When a neutral Ni vacancy (next to 3 Lu, 4 Sb and 1 Sc) in LuScNi2Sb2 [R3m] (24-atom cell, from the pure elements) is calculated with MACE-MPA-0 (machine-learned potential), the formation energy E_f is 0.8 eV.

We ran DFT-PBE on a neutral B-on-Zn antisite in Mg6Zn2BN [P4/mmm] (40-atom cell) and found that its electronic density of states near the Fermi level (within about 0.4 eV) is 0.337 states/eV per atom.

We ran HSEsol on a substitutional chlorine impurity at the oxygen site (Cl_O) in cubic Sr2GaVO6 [Fm-3m] (1 in 24) (remark: doubtful) and found that its calculated largest spacing between adjacent energy levels near the Fermi level is 2.263 eV.

When the monoclinic ordered Ga0.25Al0.75P0.25As0.75 (010) surface [Cm] (4.0 Å film) is calculated with DFT-PBE, the conduction band minimum below the vacuum level is 3.7 eV.